crystal; space group; case; functional; remark; E_surf [J m-2]
AlIr₂Ta₂Sb; #122; (110) surface, 8.6 Å film; HSEsol; doubtful: it includes the strain energy of another functional's geometry; 2.60
CaAl2Si2-type BaMg2As2; P-3m1; (11-20) surface, 11.2 Å film; HSE12s+SOC; doubtful: it includes the strain energy of another functional's geometry; 0.73
CuNiYLa; #38; (010) surface, 11.3 Å film; r2SCAN meta-GGA; -; 1.13
TlCs₂As; #38; (010) surface, 8.4 Å film; MACE-MPA-0 (machine-learned potential); -; 0.23
CsRb4Br5; I4/mmm; (110) surface, 10.4 Å film; HSE06 hybrid DFT; -; 0.09
InNi₂Y; #166; (112̄0) surface, 4.4 Å film; r2SCAN meta-GGA; -; 1.24
Al₅P₂As₂Sb; #160; (112̄0) surface, 8.0 Å film; HSE12; doubtful: it includes the strain energy of another functional's geometry; 0.76
HgFeO; #12; (100) surface, 4.3 Å film; LDA+U; doubtful: it includes the strain energy of another functional's geometry; 0.82
In₃NAsSb; #8; (010) surface, 6.1 Å film; DFT-LDA; doubtful: it includes the strain energy of another functional's geometry; 0.67
Al₂Ni₂Ru₃Ti₃; #38; (010) surface, 4.1 Å film; r2SCAN meta-GGA; -; 2.26
MnP-type NiSi; Pnma; (001) surface, 13.8 Å film; vdW-DF2; -; 1.36
Be2Y2SiO7; P-421m; (100) surface, 3.6 Å film; r²SCAN+D3(BJ); -; 1.64
Tl₃Ca; #221; (311) surface, 8.6 Å film; PET-OMat-S (machine-learned potential); doubtful: the cells may differ in a second way, such as a distortion that only some of them made, so their differences needn't come from the stated change; 0.43
CaMgLa2; P4/mmm; (110) surface, 8.5 Å film; HSE06 hybrid DFT; doubtful: it includes the strain energy of another functional's geometry; 0.70
CuGe2P3; Cc; (010) surface, 17.0 Å film; r2SCAN meta-GGA; -; 0.91
NiPt₂Ti₃Ge₃; #156; (112̄0) surface, 4.1 Å film; r²SCAN+rVV10; -; 2.21
YIr2GaSi; P4/nmm; (100) surface, 4.1 Å film; r2SCAN meta-GGA; -; 1.70
BaPtPdAl2; Cmme; (110) surface, 6.7 Å film; MACE-MPA-0 (machine-learned potential); -; 0.77
Ni₄CoFe₅; #123; (110) surface, 7.0 Å film; r2SCAN meta-GGA; -; 2.55
Sr2P; R-3m; (11-20) surface, 4.5 Å film; r2SCAN meta-GGA; -; 0.58
GdMnO3; Pnma; (100) surface, 11.1 Å film; r2SCAN meta-GGA; not the ground state; 1.12
Zn₃CaGe₂; #12; (100) surface, 7.2 Å film; r²SCAN+rVV10; -; 0.98
InCu3O2; Cmce; (110) surface, 6.9 Å film; SevenNet-l3i5 (machine-learned potential); -; 0.54
HfB₁₂; #225; (001) surface, 3.7 Å film; DFT (PBEsol); -; 3.90